Computed values

compound & case & theory & remark & E$_{ad}$ (negative values indicate attraction to the surface) [eV] \\
\hline
InMe2Cl adsorbed on α-cristobalite SiO2(101) with 4.9 single silanols per nm² & coverage 0.61 × 10¹⁴ cm⁻², molecular state & rev-vdW-DF2//r2SCAN+rVV10 & the same calculation in r2SCAN+rVV10 missed its lab check; counts from the monomer, though the vapour can be largely dimers & -1.08 \\
NH$_{3}$ on Si(100)-(2×1) with each dimer atom capped by a single H & coverage 0.85 × 10¹⁴ cm⁻², molecular state & HSE06-D3//r2SCAN+rVV10 & not checked against measurements & -0.27 \\
C$_{2}$H$_{4}$ on fluorinated monoclinic HfO$_{2}$(-111) with 18.3 F/nm² & coverage 0.76 × 10¹⁴ cm⁻², molecular state & ωB97M-V//r2SCAN+rVV10 & not checked against measurements; the surface is metastable, as it has a lower form & -0.50 \\
Zr(NMe2)4 adsorbed on amorphous Al2O3 with 7.2 F per nm² & coverage 0.45 × 10¹⁴ cm⁻², molecular state & HSE06-D3//r2SCAN+rVV10 & not checked against measurements; one small patch, and a learned potential made the glass; the surface is metastable, as it has a lower form; a bond of the surface opens & -3.06 \\
S adatom on clean Ru(0001) & 0.99 adsorbates per nm² & vdW-DF2 & the same calculation in r2SCAN+rVV10 missed its lab check & -4.97 \\